Calculated properties

Formula	System	Functional	Remark	Result
thermal ALD of MoSi2 on Si-terminated hexagonal MoSi2(10-11) from Mo((CH3)3CN)2(N(CH3)2)2, then SiH3CH3	doses: 10 Pa for 2 s then 100 Pa for 10 s, with 5 s purges	a mean-field microkinetic model on optB88-vdW//rev-vdW-DF2 (worse than guessing on published processes)	this model missed its lab check; growth from the precursor alone may be false; the model has no sink for the precursor's carbon, so any that stays limits growth; saturation is unsure, as dense layers rebuild the surface; no growth of MoSi2, with solid Si3N4 favoured; that may be false, as this functional puts deposition too far uphill	net number of Mo atoms deposited per unit area per cycle at 100 °C 0.00 atoms/nm²; net number of Si atoms deposited per unit area per cycle at 100 °C 0.00 atoms/nm²
thermal ALD of Mo on Mo(321) from MoO2(acac)2, then N2H4	doses: 10 Pa for 2 s then 100 Pa for 10 s, with 5 s purges, acac: acetylacetonate	a mean-field microkinetic model on optB88-vdW//rev-vdW-DF2 (worse than guessing on published processes)	this model missed its lab check; every site acts as a step edge in the model; the precursor already loosens a ligand as it lands; the model has no sink for the precursor's carbon, so any that stays limits growth; saturation is unsure, as dense layers rebuild the surface; self-limited growth, with solid C favoured	net number of Mo atoms deposited per unit area per cycle at 400 °C 0.34 atoms/nm²
thermal ABC-type ALD of Mo₅Si₃ (A = MoCl₅, B = Si₂Cl₆, C = H₂) on Si-terminated Mo₅Si₃(110)	doses: 10 Pa for 2 s then 100 Pa for 10 s then 100 Pa for 10 s, with 5 s purges	a mean-field microkinetic model on r²SCAN+rVV10//rev-vdW-DF2 (worse than guessing on published processes)	this model missed its lab check; saturation is unsure, as dense layers rebuild the surface; no growth of Mo5Si3, with solid MoCl2 favoured; that may be false, as this functional puts deposition too far uphill	net number of Mo atoms deposited per unit area per cycle at 100 °C 0.00 atoms/nm²; net number of Si atoms deposited per unit area per cycle at 100 °C -0.0099 atoms/nm²; net number of Mo atoms deposited per unit area per cycle at 200 °C 0.00 atoms/nm²; net number of Si atoms deposited per unit area per cycle at 200 °C 0.00 atoms/nm²
thermal ALD Mo₂N from MoF₅ + (CH₃)₂NNH₂ (in that order) on Mo/N-terminated β-Mo₂N(001)	doses: 10 Pa for 2 s then 100 Pa for 10 s, with 5 s purges	a mean-field microkinetic model on optB88-vdW//rev-vdW-DF2 (worse than guessing on published processes)	this model missed its lab check; the model lacks some of a nitride's states, so a lack of growth may be false; growth from the precursor alone may be false; no growth of Mo2N, with solid C favoured; that may be false, as this functional puts deposition too far uphill	net number of Mo atoms deposited per unit area per cycle at 400 °C 0.00 atoms/nm²; net number of N atoms deposited per unit area per cycle at 400 °C 0.00 atoms/nm²